Simulation summary

Calculations on CaSr₂Ba₃K₂ (R3m) with LDA (remark: doubtful: it includes the strain energy of another functional's geometry) yield a K₂Ba₃Sr₃–K₂Ba₃Ca₃ mixing energy (R3m endmembers as reference) of 6.568 meV atom⁻¹.